| Crystal | Space group | Theory | Stiffness coefficient c11 [GPa] | Stiffness coefficient c12 [GPa] | Stiffness coefficient c13 [GPa] | Stiffness coefficient c22 [GPa] | Stiffness coefficient c23 [GPa] | Stiffness coefficient c33 [GPa] |
|---|---|---|---|---|---|---|---|---|
| Ca2Ir3Ga5 | Ibam | r2SCAN meta-GGA | 166 | 106 | 75.4 | 218 | 94.5 | 164 |